Simulation summary

When a surface O atom (bonded to 4 Ga; 1.5 Å below the adsorbate-free surface's top heavy atom) beside reacted BCl3 (split into BCl2 (on Ga and O) and Cl (on Ga)) on bare (010) face of beta-Ga₂O₃ (0.73 nm⁻² coverage) is calculated with r2SCAN+rVV10 (remark: the surface is metastable, as it has a lower form; other products may be lower), the smallest bond length d(O–Ga) is 1.93 Å and the longest O–Ga bond length is 2.21 Å.